Calculated properties

We ran DFT-LDA on an Y3ScC2Se2(11-20) slab (P3m1, no. 156) (3.7 Å film) and found that its ionization potential (IP) is 3.98 eV. When a Hg3ZnTe4(11-20) slab (R3m, no. 160) (4.5 Å film) is calculated with DFT (PBEsol), the ionization potential (IP) is 5.10 eV. We ran HSE06 hybrid DFT on a 2D sheet of CuI and found that its ionization potential (IP) is 5.58 eV. When an AgZnGaS3(010) slab (Cm, no. 8) (9.5 Å film) is calculated with DFT (PBEsol), the ionization potential (IP) is 5.87 eV. We ran r²SCAN+rVV10 on a Sn2Ge3SeTe4(11-20) slab (R3m, no. 160) (8.7 Å film) and found that its ionization potential (IP) is 4.95 eV. When an InAl2As3(100) slab (Pmn2_1, no. 31) (4.1 Å film) is calculated with r2SCAN meta-GGA, the ionization potential (IP) is 5.77 eV. When a HgZn2Te3(010) slab (Cc, no. 9) (6.6 Å film) is calculated with HSE06 hybrid DFT, the ionization potential (IP) is 5.62 eV. We ran HSE06 hybrid DFT on a 2D sheet of MoTe2 (P-6m2, no. 187) (1 layer) and found that its ionization potential (IP) is 5.18 eV. Experimentally, MoTe2 (P63/mmc) has an ionisation energy of 4.9 eV ((0001) face, photoemission). When a 2D sheet of Al2Te5 (C2/m, no. 12) (2 layers) is calculated with rVV10, the ionization potential (IP) is 4.97 eV. When a thin (010)-oriented layer of CsRbTlBi (about 9 Å thick (on the ordered crystal's own axes), with Na for the outermost Rb) is calculated with DFT (PBEsol), the ionization potential (IP) is 2.19 eV. When a neutral Cl vacancy in a sheet of TeAsCl (36-atom cell) is calculated with WC (remark: doubtful), the ionization potential (IP) is 5.31 eV. We ran HSE06 hybrid DFT on a HC2N3(110) slab (Cmc2_1, no. 36) (7.7 Å film) and found that its ionization potential (IP) is 7.42 eV.